Calculated properties

compound & symmetry & case & functional & remark & result \\
\hline
β-phase Si$_3$N$_4$(0001) with surface densities of 6.0 nm⁻² for fluorine and 6.0 nm⁻² for NH & - & etch step (*N)2(*NH)SiF + Cl(g) → (*N)2SiClF + *NH• (Cl• breaking the Si-N back bond (to *NH), from the Si side), periodic surface cell, 1.50 nm² in area & RPBE//r2SCAN+rVV10 & r2SCAN+rVV10 missed its lab check on barriers; a higher saddle may lie on the way; a lower path may exist; any barrier to the etchant's arrival is left out; semilocal DFT tends to lower or remove radicals' barriers; the saddle covers only a later part of the step; the saddle may be that of another motion; without the halogen atom's spin-orbit coupling & transition-state energy (relative to the separated reactants) 4.10 eV \\
pristine Mo(110) & - & C atom (bonded to N and 3 C) of intact adsorbed Ta(NtBu)(NEt2)3, surface coverage 0.65 nm⁻² & r2SCAN on r2SCAN+rVV10 geometries & - & Bader charge of C (ground state) 0.41 e; Bader charge of C (with the core hole, counting its charge) -0.64 e; adsorbate's gain of Bader electrons with the core hole (which overstates the charge transfer) 0.64 \\
amorphous In-Ga-Zn oxide (In:Ga:Zn = 1:4:1) & - & Ga atom (bonded to 4 O; 2.83 Å from the defect) at an O vacancy (charge +2; the missing O was bonded to 1 In, 2 Ga and 1 Zn; nearest metals In at 2.4 Å, Ga at 2.5 Å, Zn at 2.7 Å, Ga at 2.8 Å and Zn at 3.2 Å) & DFT-r2SCAN & not checked against measurements; a learned potential made the glass; includes a lasting rearrangement of the glass; without the cell's charged background, about 0.2 eV higher per unit of positive charge; with the core hole its sign may differ & initial-state Ga 1s binding-energy shift (relative to its element's mean in the defect-free film) 0.18 eV; initial-state Ga 1s binding-energy shift (relative to the same atom without the defect) -0.01 eV \\
4H-SiC & - & nearest-neighbor $\mathrm{B_{Si}}$–$\mathrm{Mg_{Si}}$ pair, 4H polytype, charge 0, spin 3/2, on the quasi-cubic site of Si and the quasi-cubic site of Si, about C1 symmetry, nucleus: Mg with 4 C at 2.12 to 2.16 Å, part of the defect, 2.12 Å from the atom with the most spin & r2SCAN on HSE06 geometries & the ground state is unsure & net spin on the atom (in its Voronoi cell) 0.146 electrons \\
the gas-phase protolysis Rh(NH2)F5 + NH3 → Rh(NH2)2F4 + HF & - & - & ωB97X-D3(BJ) & spin-contaminated & reaction entropy at 298 K and 1 bar -5.9 J/(mol K); zero-point contribution to the reaction enthalpy -6.9 kJ/mol \\
amorphous multicomponent oxide with In, Ga and Zn cations in a mole ratio of 2:1:3 & - & Ga atom (bonded to 4 O; 3.03 Å from the defect) at interstitial H (charge +1; as a hydroxyl; nearest metals Ga at 2.4 Å, Zn at 2.6 Å, Zn at 2.7 Å, In at 2.7 Å and Ga at 3.0 Å) & HSE06 on r2SCAN geometries & such values missed their lab check; a learned potential made the glass & quadrupole coupling C_Q of ⁷¹Ga 17.7 MHz \\
Zn-decorated Σ5 (310)[001] symmetric tilt GB in face-centred cubic Al & - & number of solute atoms per unit GB area = 0.99 nm⁻² & DFT-r2SCAN & this method missed its lab check & segregation energy from its most stable site in bulk Al (negative if bound) (most stable site) -0.19 eV \\
In2O3 & Ia-3 & bixbyite-type structure, in tension along [110], other stresses relaxed & HSE06 on r2SCAN geometries & the same calculation in r2SCAN missed its lab check; earlier instabilities weren't tested & ideal tensile strength (estimated at r2SCAN's peak strain) 16.1 GPa \\
amorphous InGaZnO4 & - & reaction In-O + HBr → In-Br + H-O of one molecule with one In-O bond, lowest found in a search over such bonds & PBE0-D3(BJ) on r2SCAN+rVV10 geometries & the same calculation in r2SCAN+rVV10 missed its lab check on reaction energies; a learned potential made the glass; the search is unsure in glasses with a metal; includes a lasting rearrangement of the glass & reaction energy (from the free gas and the empty glass, negative if favourable) -0.50 eV \\
Si2CN4 & Aea2 & interstitial Ni & DFT-HSE06 & a lower state may be missing; less sure for a partly filled d or f shell; the carriers may be the host's own; a charge may not be stable; the host's gap may be too narrow; this method missed its lab check & transition level above valence band (-2/-3) 5.17 eV; transition level below conduction band (-2/-3) 0.61 eV \\
m-HfO$_2$ & - & nearest-neighbor $\mathrm{Mg_{Hf}}$–$\mathrm{Y_{Hf}}$ pair, defect charge 0, electron spin 1/2, point symmetry ~C1 & PBEsol on HSE06 geometries & - & net spin on all the Hf atoms -0.01 electrons; net spin on all the Mg atoms 0.00 electrons; net spin on all the O atoms 1.01 electrons; net spin on all the Y atoms 0.00 electrons \\
hydroxylated α-Al$_2$O$_3$(0001) surface with 15.3 bridging OH groups per nm² & - & C atom (in C5HF6O2, which has no bond to the surface; bonded to 3 F and C; one of 2 alike) of reacted hexafluoroacetylacetone (enol) (split into C5HF6O2 (with no bond to the surface) and H (on O)), surface coverage 0.73 nm⁻² & HSE06 ΔSCF on r2SCAN+rVV10 geometries & not checked against measurements; other products may be lower & core-level C 1s binding-energy shift (relative to C bonded to 3 F and C in gaseous Hhfac, a mean over 2 such atoms) -2.42 eV \\
pristine Rh(111) & - & ordered monolayer of the thiol C10H5F17S (R-SH → RS* + ½ H2, R = 1H,1H,2H,2H-perfluorodecyl), 2.68 molecules/nm², 1 per cell & rev-vdW-DF2 & not checked against measurements & reaction energy per molecule (from the uncoated surface and the gas, negative if favourable) -2.65 eV; reaction energy per area (from the uncoated surface and the gas, negative if favourable) -7.1 eV/nm²; work function of the uncoated surface 5.45 eV \\
amorphous Ga-Zn oxide (Ga:Zn = 5:1) & - & Ga atom (bonded to 4 O; 3.50 Å from the defect) at an O vacancy (charge 0; the missing O was bonded to 2 Ga and 1 Zn; nearest metals Ga at 1.6 Å, Ga at 1.7 Å, Zn at 2.6 Å, Ga at 3.0 Å and Ga at 3.3 Å) & HSE06 on r2SCAN geometries & such values missed their lab check; a learned potential made the glass & quadrupole coupling C_Q of ⁷¹Ga -8.0 MHz \\
Cl diffusion into the Al-terminated Al$_3$Ti(110) surface & - & chlorine at 1.4 atoms/nm², surface-to-subsurface, from the lowest-energy surface site to the lowest-energy site 2.15–5 Å deep & rev-vdW-DF2 & not checked against measurements; the saddle leads to a state with a displaced host atom & overall barrier (without zero-point energy) 5.38 eV; zero-point correction to the barrier 0.01 eV; rate prefactor (300 °C) 5e+11 s⁻¹ \\
reaction Si2H6* → SiH3SiH2* + H* on Si-terminated PtSi(011) (axes b < a < c) precovered with 3.8 CH2CHCH2 per nm² & - & slab area 1.58 × 10⁻¹⁴ cm² per cell & harmonic transition-state theory on RPBE//rev-vdW-DF2 & the saddle has no imaginary mode on a rigid slab; the barrier may be too low, as DFT didn't follow the whole path; the reactant is unbound in this method, so this means little & log10 of the forward rate constant in s⁻¹ (200 °C) -1.0; log10 of the forward rate constant in s⁻¹ (300 °C) 1.1; log10 of the forward rate constant in s⁻¹ (400 °C) 2.5 \\